KAgGaF6 [C2]
functional: r²SCAN
opposite-spin valence band edge below the VBM: 0.33 eV
CBM offset between the two spin channels: 3.81 eV

AgMnV2O7 [C2]
functional: r2SCAN+U
opposite-spin valence band edge below the VBM: 0.07 eV
CBM offset between the two spin channels: 1.12 eV

TlNpBr5 [C2/c]
functional: r2SCAN+U
opposite-spin valence band edge below the VBM: 0.23 eV
CBM offset between the two spin channels: 0.92 eV

U3F12·H2O [Cm]
functional: r2SCAN+U
opposite-spin valence band edge below the VBM: 2.09 eV
CBM offset between the two spin channels: 1.04 eV

Sn2MoF8 [P-1]
functional: r2SCAN+U+rVV10
opposite-spin valence band edge below the VBM: 0.26 eV
CBM offset between the two spin channels: 1.05 eV

V3O5F [Pm]
functional: r2SCAN+U
opposite-spin valence band edge below the VBM: 1.73 eV
CBM offset between the two spin channels: 1.02 eV

Sc2V2O7 [C2/m]
functional: r2SCAN+U
opposite-spin valence band edge below the VBM: 2.62 eV
CBM offset between the two spin channels: 1.23 eV

Rb3LiPu2O6 [C2/m]
functional: r2SCAN+U
opposite-spin valence band edge below the VBM: 1.54 eV
CBM offset between the two spin channels: 1.18 eV

C14H19N2O2 [Cc]
functional: r2SCAN+rVV10
opposite-spin valence band edge below the VBM: 0.87 eV
CBM offset between the two spin channels: 1.14 eV

GdYCBr2 [P3m1]
functional: r2SCAN+rVV10
opposite-spin valence band edge below the VBM: 0.11 eV
CBM offset between the two spin channels: 0.35 eV

Cr4OF11 [P1]
functional: r2SCAN+U
opposite-spin valence band edge below the VBM: 2.03 eV
CBM offset between the two spin channels: 2.23 eV

Rb2Ca2NpO6 [C2/m]
functional: r2SCAN+U
opposite-spin valence band edge below the VBM: 0.14 eV
CBM offset between the two spin channels: 0.14 eV